First-principles data

Within PBEsol+U, the (110) surface of ZnV2O6 in #38 (5.6 Å thick) is found to have a surface energy of 0.56 J/m2.
Within WC, the (100) surface of Ca2CdAsSb in #36 (6.6 Å thick) (remark: doubtful: it includes the strain energy of another functional's geometry) is found to have a surface energy of 0.91 J/m2.
The (110) surface of Pb2SSe in I41/amd (6.4 Å film) was studied in optB88-vdW (remark: doubtful: it includes the strain energy of another functional's geometry), where its surface energy equals 0.72 J/m2.
Within PET-OMat-S (machine-learned potential), the (100) surface of Sc3Pt2Al in Immm (7.1 Å film) is found to have a surface energy of 1.27 J/m2.